Calculated properties

Zr4CuO2 in Cmcm, #63; r2SCAN; total magnetic moment per atom: 0.00 μ_B/atom
AgCuIn2Se4 in I-4, (100) surface; r2SCAN+rVV10 (remark: perhaps lowered by a distortion); surface energy σ: 0.86 J m-2